Relaxed structures from a DFT study of the reaction O-H* + O-InEt2* → (O)2InEt* + C2H6 (later ligand exchange; following O-H* + InEt3 → O-InEt2* + C2H6; the grafted In is bonded to one O and one OH of the surface) on amorphous SiO2 with 4.1 OH per nm²

They can include metastable forms, forms that only their symmetry keeps from distorting, and reference structures, such as a clean host or a free molecule. Many lattices were held, and may come from another functional. Learned potentials proposed many of the starting structures, and made any amorphous part.

A slab (2 C, 15 H, 1 In, 60 O and 29 Si atoms), relaxed in r2SCAN+rVV10 with the first 34 atoms held:
107
Lattice="12.0481 0 0 -0.1842 12.0409 0 0 0 27.5" pbc="T T F"
H 6.495 8.504 6
H 1.397 2.37 6.221
H 5.891 4.253 6.189
H 11.44 11.547 6.236
O 0.269 11.59 6.618
O 0.771 2.226 6.933
O 8.161 3.645 7.092
H 10.634 4.226 7.212
Si 6.606 3.958 7.436
Si 6.571 8.685 7.449
Si 0.771 0.764 7.654
O 7.192 10.182 7.744
H 2.94 4.14 7.884
Si 9.444 3.98 8.027
O 5.941 2.668 8.148
O 7.549 7.546 8.092
O 5.076 8.57 8.086
O 2.237 0.405 8.21
O 6.488 5.182 8.481
O 9.145 0.083 8.704
O 11.695 0.874 8.784
O 9.067 5.368 8.81
O 3.884 10.753 8.875
O 9.703 2.679 8.951
Si 7.654 6.183 8.968
Si 7.948 10.878 9
Si 3.326 0.06 9.346
Si 10.2 1.178 9.301
Si 4.285 9.267 9.312
O 8.806 9.659 9.647
O 2.968 8.441 9.835
O 6.863 11.426 10.101
O 5.329 9.28 10.562
O 2.308 11.819 10.685
Si 3.014 4.297 9.33
O 3.013 5.893 9.458
O 4.472 1.164 9.662
Si 5.363 2.517 9.667
O 4.384 3.749 9.991
O 1.809 3.586 10.153
O 7.329 6.417 10.538
Si 2.851 7.019 10.575
O 6.532 2.623 10.802
O 10.35 1.09 10.902
Si 9.195 9.47 11.216
O 1.41 6.786 11.278
O 10.68 10.005 11.489
O 11.736 3.268 11.555
O 4.139 7.027 11.576
Si 1.306 3.316 11.673
O 9.005 7.96 11.716
Si 7.108 11.492 11.703
O 9.048 3.184 11.768
Si 10.456 2.361 11.909
Si 4.966 8.397 11.911
O 7.973 0.863 12.036
Si 7.616 2.436 11.992
Si 7.662 7.075 11.975
Si 2.014 0.286 12.139
O 8.18 10.364 12.111
O 1.96 1.919 12.225
O 0.33 11.802 12.367
O 6.415 8.003 12.486
O 1.697 4.575 12.643
Si 1.17 6.124 12.75
O 5.861 11.346 12.725
Si 11.449 10.564 12.791
O 3.977 9.261 12.852
O 7.937 6.047 13.18
O 11.705 6.17 13.323
O 0.273 9.319 13.322
O 2.755 11.621 13.274
O 10.706 1.82 13.406
O 7.136 2.758 13.508
O 1.977 7.167 13.716
O 10.409 11.206 13.892
Si 3.364 10.27 13.957
Si 1.17 8.44 14.363
H 7.997 10.4 14.432
Si 5.942 11.292 14.376
Si 10.307 0.671 14.467
O 8.757 0.925 14.822
Si 7.403 1.841 14.842
Si 8.234 6.461 14.751
O 9.708 7.169 14.755
Si 11.204 6.557 14.858
O 2.277 9.496 14.886
O 7.134 10.293 14.855
O 4.562 10.697 14.94
O 6.226 0.748 14.959
H 7.074 8.394 15.11
O 7.123 7.457 15.352
O 0.13 7.776 15.406
O 8.257 5.137 15.663
O 11.295 5.281 15.809
H 12.017 0.579 15.928
O 11.121 0.917 15.852
H 7.378 3.772 15.898
O 7.446 2.809 16.128
In 9.786 4.238 16.668
H 0.155 2.534 17.934
H 9.73 1.968 17.981
C 10.101 2.935 18.323
C 11.562 2.885 18.745
H 9.442 3.287 19.121
H 11.938 3.861 19.06
H 11.688 2.196 19.587

A slab (2 C, 15 H, 1 In, 60 O and 29 Si atoms), relaxed in r2SCAN+rVV10 with the first 34 atoms held:
107
Lattice="12.0481 0 0 -0.1842 12.0409 0 0 0 27.5" pbc="T T F"
H 6.495 8.504 6
H 1.397 2.37 6.221
H 5.891 4.253 6.189
H 11.44 11.547 6.236
O 0.269 11.59 6.618
O 0.771 2.226 6.933
O 8.161 3.645 7.092
H 10.634 4.226 7.212
Si 6.606 3.958 7.436
Si 6.571 8.685 7.449
Si 0.771 0.764 7.654
O 7.192 10.182 7.744
H 2.94 4.14 7.884
Si 9.444 3.98 8.027
O 5.941 2.668 8.148
O 7.549 7.546 8.092
O 5.076 8.57 8.086
O 2.237 0.405 8.21
O 6.488 5.182 8.481
O 9.145 0.083 8.704
O 11.695 0.874 8.784
O 9.067 5.368 8.81
O 3.884 10.753 8.875
O 9.703 2.679 8.951
Si 7.654 6.183 8.968
Si 7.948 10.878 9
Si 3.326 0.06 9.346
Si 10.2 1.178 9.301
Si 4.285 9.267 9.312
O 8.806 9.659 9.647
O 2.968 8.441 9.835
O 6.863 11.426 10.101
O 5.329 9.28 10.562
O 2.308 11.819 10.685
Si 3.014 4.297 9.329
O 3.012 5.893 9.458
O 4.471 1.164 9.662
Si 5.362 2.518 9.666
O 4.384 3.75 9.991
O 1.81 3.584 10.152
O 7.331 6.415 10.54
Si 2.85 7.02 10.575
O 6.533 2.626 10.798
O 10.353 1.092 10.902
Si 9.192 9.471 11.218
O 1.408 6.785 11.276
O 10.677 10.006 11.497
O 11.737 3.272 11.553
O 4.136 7.028 11.577
Si 1.307 3.316 11.671
O 9.003 7.96 11.716
Si 7.108 11.495 11.704
O 9.05 3.187 11.764
Si 10.457 2.364 11.906
Si 4.966 8.398 11.911
O 7.978 0.866 12.025
Si 7.619 2.438 11.985
Si 7.662 7.074 11.977
Si 2.012 0.285 12.138
O 8.176 10.364 12.111
O 1.958 1.918 12.226
O 0.33 11.799 12.366
O 6.414 8.002 12.485
O 1.7 4.575 12.641
Si 1.17 6.122 12.748
O 5.862 11.361 12.73
Si 11.448 10.563 12.798
O 3.982 9.264 12.854
O 7.935 6.05 13.186
O 11.705 6.164 13.323
O 0.269 9.317 13.33
O 2.751 11.62 13.274
O 10.707 1.824 13.403
O 7.137 2.758 13.5
O 1.977 7.166 13.714
O 10.417 11.212 13.903
Si 3.363 10.27 13.959
Si 1.169 8.435 14.366
Si 5.937 11.308 14.381
Si 10.304 0.679 14.466
H 8.003 10.446 14.486
O 8.745 0.901 14.8
Si 7.41 1.843 14.833
Si 8.229 6.475 14.757
O 9.71 7.171 14.756
Si 11.201 6.549 14.857
O 2.279 9.491 14.887
O 7.126 10.308 14.865
O 4.558 10.708 14.941
O 6.219 0.765 14.968
H 7.078 8.421 15.095
O 7.125 7.485 15.346
O 0.134 7.761 15.408
O 8.24 5.164 15.686
O 11.277 5.265 15.801
H 12.034 0.769 15.902
O 11.091 0.947 15.863
H 7.419 3.788 15.874
O 7.492 2.821 16.109
In 9.767 4.292 16.733
H 10.401 2.162 18.111
C 9.983 3.098 18.488
H 7.934 2.394 18.658
H 10.756 3.597 19.08
C 8.697 2.877 19.269
H 8.278 3.811 19.65
H 8.896 2.233 20.132

A slab (2 C, 15 H, 1 In, 60 O and 29 Si atoms), relaxed in r2SCAN+rVV10 with the first 34 atoms held:
107
Lattice="12.0481 0 0 -0.1842 12.0409 0 0 0 27.5" pbc="T T F"
H 6.495 8.504 6
H 1.397 2.37 6.221
H 5.891 4.253 6.189
H 11.44 11.547 6.236
O 0.269 11.59 6.618
O 0.771 2.226 6.933
O 8.161 3.645 7.092
H 10.634 4.226 7.212
Si 6.606 3.958 7.436
Si 6.571 8.685 7.449
Si 0.771 0.764 7.654
O 7.192 10.182 7.744
H 2.94 4.14 7.884
Si 9.444 3.98 8.027
O 5.941 2.668 8.148
O 7.549 7.546 8.092
O 5.076 8.57 8.086
O 2.237 0.405 8.21
O 6.488 5.182 8.481
O 9.145 0.083 8.704
O 11.695 0.874 8.784
O 9.067 5.368 8.81
O 3.884 10.753 8.875
O 9.703 2.679 8.951
Si 7.654 6.183 8.968
Si 7.948 10.878 9
Si 3.326 0.06 9.346
Si 10.2 1.178 9.301
Si 4.285 9.267 9.312
O 8.806 9.659 9.647
O 2.968 8.441 9.835
O 6.863 11.426 10.101
O 5.329 9.28 10.562
O 2.308 11.819 10.685
Si 3.003 4.289 9.331
O 2.985 5.886 9.457
O 4.473 1.166 9.662
Si 5.365 2.521 9.676
O 4.38 3.753 9.989
O 1.803 3.568 10.156
O 7.316 6.419 10.534
Si 2.846 7.016 10.572
O 6.511 2.637 10.844
O 10.326 1.081 10.904
Si 9.22 9.478 11.208
O 1.411 6.784 11.294
O 10.717 9.972 11.49
O 11.726 3.247 11.564
O 4.147 7.011 11.559
Si 1.296 3.291 11.675
O 9.006 7.966 11.693
Si 7.108 11.473 11.702
O 9.032 3.164 11.795
Si 10.442 2.34 11.928
Si 4.955 8.394 11.9
Si 7.593 2.438 12.047
Si 7.658 7.101 11.954
O 7.907 0.858 12.089
O 8.221 10.385 12.098
Si 2.022 0.265 12.152
O 1.955 1.9 12.232
O 0.352 11.754 12.391
O 6.406 8.012 12.48
O 1.703 4.555 12.641
O 5.855 11.23 12.693
Si 1.183 6.105 12.759
O 3.934 9.225 12.832
Si 11.458 10.527 12.816
O 7.946 6.092 13.173
O 2.787 11.609 13.276
O 10.705 1.785 13.411
O 11.727 6.136 13.362
O 0.261 9.266 13.358
O 7.157 2.772 13.588
O 2 7.137 13.73
O 10.394 11.165 13.886
Si 3.37 10.246 13.955
Si 5.96 11.224 14.34
Si 1.193 8.412 14.384
Si 10.339 0.632 14.483
H 8.068 10.469 14.536
Si 8.284 6.586 14.715
O 9.747 7.297 14.684
O 8.781 0.869 14.844
O 7.176 10.264 14.846
O 6.225 0.69 14.859
Si 7.425 1.772 14.913
Si 11.191 6.593 14.859
O 2.294 9.473 14.896
O 4.599 10.606 14.925
H 4.014 4.717 15.059
H 7.095 8.516 15.084
O 7.142 7.565 15.297
O 0.191 7.712 15.447
O 8.312 5.284 15.649
H 4.518 7.138 15.571
O 11.302 0.729 15.776
O 11.113 5.319 15.847
In 6.484 4.466 15.934
C 4.416 5.014 16.033
H 10.197 5.025 16.009
O 7.321 2.648 16.225
H 11.302 1.543 16.285
C 4.13 6.475 16.346
H 3.048 6.626 16.413
H 3.994 4.334 16.778
H 4.569 6.79 17.294

A slab (2 C, 15 H, 1 In, 60 O and 29 Si atoms), relaxed in r2SCAN+rVV10 with the first 34 atoms held:
107
Lattice="12.0481 0 0 -0.1842 12.0409 0 0 0 27.5" pbc="T T F"
H 6.495 8.504 6
H 1.397 2.37 6.221
H 5.891 4.253 6.189
H 11.44 11.547 6.236
O 0.269 11.59 6.618
O 0.771 2.226 6.933
O 8.161 3.645 7.092
H 10.634 4.226 7.212
Si 6.606 3.958 7.436
Si 6.571 8.685 7.449
Si 0.771 0.764 7.654
O 7.192 10.182 7.744
H 2.94 4.14 7.884
Si 9.444 3.98 8.027
O 5.941 2.668 8.148
O 7.549 7.546 8.092
O 5.076 8.57 8.086
O 2.237 0.405 8.21
O 6.488 5.182 8.481
O 9.145 0.083 8.704
O 11.695 0.874 8.784
O 9.067 5.368 8.81
O 3.884 10.753 8.875
O 9.703 2.679 8.951
Si 7.654 6.183 8.968
Si 7.948 10.878 9
Si 3.326 0.06 9.346
Si 10.2 1.178 9.301
Si 4.285 9.267 9.312
O 8.806 9.659 9.647
O 2.968 8.441 9.835
O 6.863 11.426 10.101
O 5.329 9.28 10.562
O 2.308 11.819 10.685
Si 3.015 4.298 9.329
O 3.013 5.893 9.457
O 4.471 1.164 9.662
Si 5.361 2.517 9.665
O 4.384 3.75 9.991
O 1.809 3.588 10.153
O 7.329 6.418 10.539
Si 2.851 7.019 10.574
O 6.533 2.622 10.796
O 10.35 1.093 10.903
Si 9.193 9.472 11.217
O 1.409 6.786 11.277
O 10.675 10.013 11.498
O 11.736 3.273 11.552
O 4.138 7.026 11.577
Si 1.305 3.318 11.672
O 9.005 7.962 11.718
Si 7.106 11.493 11.704
O 9.046 3.186 11.766
Si 10.455 2.366 11.906
Si 4.966 8.397 11.911
O 7.97 0.864 12.037
Si 7.614 2.437 11.989
Si 7.663 7.075 11.976
Si 2.013 0.287 12.139
O 8.176 10.364 12.111
O 1.959 1.921 12.225
O 0.329 11.805 12.373
O 6.414 8 12.489
O 1.697 4.576 12.644
Si 1.17 6.125 12.749
O 5.858 11.342 12.724
Si 11.441 10.575 12.802
O 3.975 9.259 12.85
O 7.942 6.043 13.177
O 11.705 6.168 13.325
O 0.259 9.327 13.337
O 2.755 11.621 13.273
O 10.706 1.831 13.405
O 7.122 2.765 13.498
O 1.972 7.174 13.713
O 10.403 11.226 13.902
Si 3.363 10.269 13.956
Si 1.165 8.444 14.366
Si 5.94 11.291 14.375
Si 10.294 0.694 14.472
H 8.001 10.409 14.452
O 8.744 0.949 14.822
Si 7.38 1.855 14.838
Si 8.24 6.445 14.751
O 9.71 7.162 14.762
Si 11.207 6.556 14.86
O 2.276 9.498 14.887
O 7.132 10.294 14.859
O 4.563 10.691 14.939
O 6.215 0.748 14.952
H 7.067 8.368 15.11
O 7.125 7.434 15.36
O 0.133 7.772 15.411
O 8.28 5.118 15.657
O 11.309 5.277 15.811
H 12.021 0.703 15.918
O 11.096 0.953 15.862
H 7.397 3.79 15.89
O 7.383 2.821 16.122
In 9.819 4.258 16.703
H 9.958 1.993 18.007
C 9.834 2.995 18.421
H 7.681 2.879 18.691
H 10.743 3.248 18.973
C 8.575 3.122 19.266
H 8.451 4.126 19.68
H 8.627 2.428 20.112

A slab (2 C, 15 H, 1 In, 60 O and 29 Si atoms), relaxed in r2SCAN+rVV10 with the first 34 atoms held:
107
Lattice="12.0481 0 0 -0.1842 12.0409 0 0 0 27.5" pbc="T T F"
H 6.495 8.504 6
H 1.397 2.37 6.221
H 5.891 4.253 6.189
H 11.44 11.547 6.236
O 0.269 11.59 6.618
O 0.771 2.226 6.933
O 8.161 3.645 7.092
H 10.634 4.226 7.212
Si 6.606 3.958 7.436
Si 6.571 8.685 7.449
Si 0.771 0.764 7.654
O 7.192 10.182 7.744
H 2.94 4.14 7.884
Si 9.444 3.98 8.027
O 5.941 2.668 8.148
O 7.549 7.546 8.092
O 5.076 8.57 8.086
O 2.237 0.405 8.21
O 6.488 5.182 8.481
O 9.145 0.083 8.704
O 11.695 0.874 8.784
O 9.067 5.368 8.81
O 3.884 10.753 8.875
O 9.703 2.679 8.951
Si 7.654 6.183 8.968
Si 7.948 10.878 9
Si 3.326 0.06 9.346
Si 10.2 1.178 9.301
Si 4.285 9.267 9.312
O 8.806 9.659 9.647
O 2.968 8.441 9.835
O 6.863 11.426 10.101
O 5.329 9.28 10.562
O 2.308 11.819 10.685
Si 3.008 4.291 9.33
O 3.001 5.888 9.452
O 4.473 1.165 9.662
Si 5.367 2.519 9.677
O 4.381 3.75 9.99
O 1.804 3.579 10.157
O 7.314 6.421 10.533
Si 2.848 7.015 10.568
O 6.511 2.629 10.844
O 10.33 1.085 10.904
Si 9.215 9.477 11.209
O 1.407 6.778 11.275
O 10.707 9.984 11.49
O 11.724 3.256 11.558
O 4.142 7.014 11.564
Si 1.294 3.299 11.673
O 9.006 7.964 11.695
Si 7.107 11.476 11.703
O 9.029 3.168 11.789
Si 10.44 2.349 11.923
Si 4.957 8.395 11.902
Si 7.594 2.436 12.048
Si 7.659 7.096 11.954
Si 2.018 0.273 12.148
O 7.92 0.856 12.084
O 8.209 10.376 12.101
O 1.954 1.908 12.229
O 0.345 11.771 12.386
O 6.406 8.005 12.485
O 1.694 4.563 12.644
Si 1.173 6.113 12.744
O 5.855 11.243 12.697
O 3.944 9.23 12.838
Si 11.445 10.549 12.812
O 7.95 6.078 13.164
O 11.715 6.151 13.343
O 2.779 11.612 13.273
O 10.705 1.802 13.409
O 0.248 9.29 13.358
O 7.157 2.768 13.583
O 1.983 7.158 13.705
O 10.381 11.185 13.882
Si 3.368 10.253 13.954
Si 5.959 11.227 14.345
Si 1.182 8.427 14.371
Si 10.333 0.653 14.482
H 8.048 10.417 14.511
Si 8.286 6.541 14.709
O 9.733 7.287 14.683
Si 11.188 6.6 14.845
O 7.158 10.241 14.846
O 6.234 0.689 14.873
O 8.782 0.903 14.857
Si 7.415 1.795 14.913
O 2.29 9.478 14.891
O 4.591 10.622 14.929
H 3.658 4.991 15.137
H 7.052 8.432 15.103
H 4.422 6.585 15.21
O 7.126 7.485 15.326
O 0.182 7.723 15.434
O 8.37 5.235 15.636
O 11.309 0.744 15.767
O 11.132 5.324 15.834
C 3.921 5.817 15.804
H 10.218 5.01 15.967
H 11.352 1.578 16.24
H 2.983 6.245 16.17
O 7.306 2.633 16.252
In 6.621 4.514 16.352
C 4.772 5.371 16.989
H 4.273 4.615 17.598
H 5.044 6.213 17.628
